DFT-PBE run on GaAlPSb (space group Pmm2) (remark: doubtful: the gap is so narrow that the bands may be inverted) finished: effective mass of electrons = 0.15 m_0
HSE06@PBE run on ZnSiO₃ (space group R32, No. 155), -3% uniaxial strain along [0001] finished: computed band-gap energy = 5.4 eV
DFT-PBEsol run on rock-salt InN finished: density ρ = 8.561 g/cm³, mean nearest-neighbour distance = 2.320 angstrom, a = 4.641 angstrom, ⟨d_NN⟩ (In site, 6-fold coordination) = 2.320 angstrom [observed: InN (wurtzite, P63mc): density 6810 kg/m³ (300 K)]
DFT-PBE run on Pb₂SSe (space group R3̄m, No. 166), -1.5% uniaxial strain along [1-100] finished: ⟨ε_⊥⟩ = 0.468 %
DFT-PBE run on V₂WMoS₈ (space group P3m1, No. 156) finished: magnetic moment per atom = 0.1 μB/atom
PET-MAD-S 1.6 (machine-learned potential) run on Cd₄MgTe₅ (space group R3m, No. 160) finished: K_0 = 37 GPa
PET-OMAD-S+D3(BJ) (machine-learned potential) run on YIn2Al2N5 (space group Cm) (remark: without LO-TO splitting) finished: highest Γ-point phonon frequency = 705 cm-1
PET-OMat-S (machine-learned potential) run on WMo (space group Cmmm, No. 65) finished: E − E(P21/m) = 0.91 meV atom⁻¹
DFT-PBEsol run on Ba₂SnTiO₆ (space group Amm2, No. 38), +3% uniaxial strain along [010] finished: longest Ba–neighbour distance in the first coordination sphere = 3.007 angstrom, ⟨ε_⊥⟩ = -0.492 %
DFT (LDA) run on SiCO₄ (space group C2, No. 5) finished: mean atomic volume = 12 Å^3/atom
DFT-PBE run on La₅YO₉ (space group R3, No. 146), +1.2% biaxial strain in the (0001) plane finished: computed minimum direct energy gap = 3.975 eV
vdW-DF-C09 run on SiSn (space group Pmma, No. 51), -2.4% biaxial strain in the (100) plane finished: ΔE vs. the undeformed cell = 12.61 meV atom⁻¹, mean biaxial stress (tension positive) = -3.143 GPa